GaEt3 adsorbed on 4H-SiC(0001), with one OH on each top Si atom, coverage 1.02 per nm², intact; r²SCAN+rVV10 (remark: an idealized termination); minimum nonbonded Ga(ads)···O(surf) distance: 2.87 Å
gas-phase reaction AlCl2(iPr-amd) → AlCl2 + iPr-amd, iPr-amd: N,N'-diisopropylacetamidinato; PBE0-D3(BJ) (remark: not checked against measurements); bond-breaking enthalpy at 298 K: 512.6 kJ mol⁻¹; reaction entropy at 298 K and 1 bar: 201 J/(mol K)
Ni(CH3C(O)CHC(CH2)O)(acac) adsorbed on Ni(111), acac: acetylacetonate; rev-vdW-DF2; d_min(Ni_ads-Ni_surf): 2.51 Å; smallest bond length between C of the adsorbate and Ni of the surface: 1.98 Å; smallest bond length between O of the adsorbate and Ni of the surface: 2.03 Å; r_max(C–C), adsorbate-internal bonds: 1.51 Å; longest intra-adsorbate Ni-O bond length: 2.01 Å; longest intra-adsorbate C-O bond length: 1.38 Å
Al adatom defect on a suspended 1T-ZrSe2 monolayer; HSE06 (remark: such sites, shapes and spins missed their lab check); perpendicular height of the Al atom above the sheet's outermost atomic plane for q = +1: 1.69 Å; net Bader charge of Al in the +1 charge state: 0.94 e
BAs (space group F-43m, cubic), P solute atom at an As lattice site, coherent TB on (111),, rotation twin, q = 0, ΔE = E(defect at twin) − E(defect in bulk); r²SCAN (VASP) (remark: not checked against measurements); site energy at 1.1 Å from the fault center toward the cation face (hexagonal stacking): 0.038 eV; segregation energy E_seg (negative if favorable) in locally cubic stacking, 1.7 Å from the fault center on the anion-face side: 0.001 eV; site energy ΔE in a cubic stacking environment, 3.8 Å from the centre of the planar defect towards the cation-terminated face: -0.002 eV; segregation energy E_seg (negative if favorable) in locally cubic stacking, 4.5 Å from the fault center on the anion-face side: 0.000 eV; site energy ΔE in a cubic stacking environment, 6.6 Å from the centre of the planar defect towards the cation-terminated face: 0.000 eV
a-InGaZnO4 (cooling rate 270 K/ps), O atom (neighbours Ga at 1.85 Å (which has 4 O), Ga at 1.85 Å (4 O), In at 2.26 Å (5 O); 2.37 Å from the defect) at an O vacancy (charge +2; the missing O was bonded to 2 Ga and 1 Zn; nearest metals Ga at 2.1 Å, Ga at 2.7 Å, Zn at 2.7 Å, Ga at 3.4 Å and Zn at 3.9 Å); LAK ΔSCF on r²SCAN geometries (remark: not checked against measurements; a learned potential made the glass; without the cell's charged background, about 0.2 eV higher per unit of positive charge); O 1s chemical shift in binding energy, referenced to the average of all O sites in the defect-free film: 1.03 eV
Ga(SiH3)2⁻ formation through loss of neutral SiH3 in DEA to gaseous Ga(SiH3)3; r²SCAN-D4//ωB97X-D3(BJ) (remark: not checked against measurements); 0 K thermochemical threshold energy: 0.83 eV
gas-phase reaction InCl3 + HF → InFCl2 + HCl; transition-state theory on ωB97M(2)//ωB97M-V (remark: not checked against measurements; the saddle lies below the separated products; the barrier from the reactants' complex may be much higher); lg(k′/s⁻¹) at 200 °C and 100 Pa coreactant partial pressure, pseudo-first-order: 1.7; lg(k′/s⁻¹) at 300 °C and 100 Pa coreactant partial pressure, pseudo-first-order: 2.5; lg(k′/s⁻¹) at 400 °C and 100 Pa coreactant partial pressure, pseudo-first-order: 2.6
methylated amorphous SiO2 with 2.8 × 10¹⁴ Si-CH3/cm² and 1.4 × 10¹⁴ OH/cm² (SiOCH model), reaction C-H* + RuO4 → C-(RuO4·H)* at a full inhibitor layer of HCOOH (bound by HCOOH + OH* → CHO2* + H2O; 1.4 per nm²), less one molecule per cell,, 1.45 nm² of surface per supercell; HSE06-D3(BJ)//r²SCAN+rVV10 (remark: not checked against measurements; one patch of a glass that a learned potential made; the slab may have a lower form); apparent barrier (transition state vs. separated reactants): 0.63 eV; activation energy E_a referenced to the adsorbed state: 1.27 eV; TS energy on the inhibited surface relative to that on the uninhibited surface, each at its best site: 0.03 eV; reaction energy to the adsorbed products, relative to the separated reactants: -1.73 eV
gaseous MoOBr2, name: dibromooxomolybdenum; ωB97M-V//ωB97X-D3(BJ); ΔE_relax (cation, neutral geometry → cation geometry): -0.29 eV; energy change of the anion on relaxation from the neutral geometry: -0.11 eV
adsorbed HBr on the hydroxylated (001) surface of monoclinic HfO2, with 7.6 bridging OH groups per nm², adsorbed without dissociation, 0.95/nm²; RPBE-D3//r²SCAN+rVV10 (remark: not checked against measurements; at best metastable, as a reacted form is lower in r2SCAN+rVV10); energy of adsorption, negative when adsorption is favorable: -0.39 eV
gaseous GeCl2Br2, name: dibromodichlorogermane; ωB97M-V//ωB97X-D3(BJ); proportion of Br 4p character in the vertically ionised molecular orbital: 98 %; RMS radius of the vertically ionized orbital: 2.2 Å
non-crystalline In–Ga–Zn oxide with [In]:[Ga]:[Zn] = 1:1:4, pristine; LAK ΔSCF on r²SCAN geometries (remark: such values missed their lab check; a learned potential made the glass); change in the mean binding-energy difference O 1s less Ga 2p (relative to crystalline β-Ga2O3, mean over 4 quenched samples): -0.26 eV; change in the mean binding-energy difference O 1s less Ga 2p (relative to crystalline β-Ga2O3, lowest of 4 quenched samples): -0.44 eV; change in the mean binding-energy difference O 1s less Ga 2p (relative to crystalline β-Ga2O3, highest of 4 quenched samples): -0.16 eV; 1σ variation of the shift in mean ΔBE(O 1s − Ga 2p) across 4 quenched models: 0.13 eV; change in the mean binding-energy difference O 1s less In 3d (relative to crystalline In2O3, mean over 4 quenched samples): 0.13 eV; change in the mean binding-energy difference O 1s less In 3d (relative to crystalline In2O3, lowest of 4 quenched samples): 0.03 eV
one HCl molecule on free-standing monolayer h-BN with a triangular nine-atom hole (six B and three N) whose 9 rim atoms each carry one H; HSE06-D3(BJ) on r²SCAN+rVV10 geometries (remark: r2SCAN+rVV10 missed its lab check on the few such cases measured; Cl comes free of the sheet; one such state, which may not be the lowest); energy relative to the free gas (dissociated): -0.51 eV
baddeleyite (ZrO2), As(Zr), charge -1, atom: O with 1 As at 1.86 Å and 2 Zr at 2.13 to 2.14 Å, 1.9 Å from the defect; r²SCAN ΔSCF (remark: such values missed their lab check); O 1s core-level shift relative to the same site in the perfect crystal: 0.47 eV; O 1s core-level shift with respect to the site-averaged pristine bulk value: 0.24 eV; initial-state contribution to the O 1s core-level shift relative to the same site in the perfect crystal: 0.49 eV; screening contribution to the O 1s binding-energy shift with respect to the corresponding site in the pristine crystal: -0.02 eV
O absorbed interstitially just under the Al-terminated Al3Ti(110) surface, weakest-bound O at 5.7 atoms/nm² (4/cell), most stable site at 2.15–4.3 Å depth, others still adsorbed; rev-vdW-DF2; height of O relative to the top atomic plane of the clean surface: -3.84 Å; minimum O–Al interatomic distance: 1.82 Å; minimum O–Ti interatomic distance: 1.97 Å; distance between O and its nearest O neighbour in the adsorbed layer: 4.83 Å; atoms-in-molecules (AIM) charge of oxygen: -1.75 e
short-circuited Al(111)/wurtzite AlN(0001)/Al(111) capacitor, idealized single-domain stack with sharp interfaces, film of 10 cation planes, its in-plane lattice imposed on cubic close-packed Al; r²SCAN+rVV10 (remark: not checked against measurements; an electrode reconstructed); electric field across the film thickness (negative when opposing the polarisation): 0.4 MV/cm
the Σ57 (227)[1-10] symmetric tilt grain boundary in bcc Mo; r2SCAN; nearest-neighbor Mo-Mo distance (shortest): 2.46 Å
Zr7P4 (space group C2/m, monoclinic); RPBE//rev-vdW-DF2 (remark: not checked against measurements); enthalpy of formation at 298 K from solid Zr and black phosphorus (harmonic approximation): -1.177 eV per atom
La-doped wurtzite AlN with La on 4.17% of cation sites, zero external stress, random alloy modelled by one Al46La2N48 SQS; HSE06; static relative permittivity ε_r normal to c at constant strain: 8.53; static dielectric constant parallel to c at constant strain, ε_∥^S: 10.21
amorphous In-Ga-Zn oxide (In:Ga:Zn = 3:1:2), Zn atom (bonded to 4 O; 3.57 Å from the defect) at an O vacancy holding one H (charge +1; as H on metal; the missing O was bonded to 3 In and 1 Ga; nearest metals In at 2.0 Å, In at 2.2 Å, In at 2.3 Å, Ga at 2.8 Å and Zn at 3.2 Å); LAK on r²SCAN geometries (remark: such values missed their lab check; a learned potential made the glass); C_Q (e²qQ/h) of ⁶⁷Zn: -13.0 MHz
NbAu2 (space group P6/mmm, hexagonal); HSE06 (remark: not checked against measurements; the lattice has imaginary phonons at 295 K in one or more functionals); spin-summed Fermi surface area: 16.5 Å⁻²; average Fermi velocity: 8.99 ×10⁵ m/s; density of states at the Fermi level: 0.224 states/(eV atom)
non-crystalline In–Ga–Zn oxide with [In]:[Ga]:[Zn] = 3:2:1, In atom (bonded to 6 O; 3.69 Å from the defect) at an O vacancy holding one H (charge +1; as H on metal; the missing O was bonded to 3 In and 1 Ga; nearest metals In at 1.9 Å, In at 2.2 Å, In at 2.6 Å, Ga at 2.7 Å and In at 3.8 Å); r2SCAN (remark: such values missed their lab check, which had only other elements; a learned potential made the glass); ¹¹⁵In NMR quadrupolar coupling parameter C_Q: 140 MHz; electric field gradient asymmetry parameter: 0.45
Sb2/Cu(111), no chemical reaction with the support; r²SCAN+rVV10 (remark: this method missed its lab check); energy of the heaped or upright form less the flat-lying form: 2.34 eV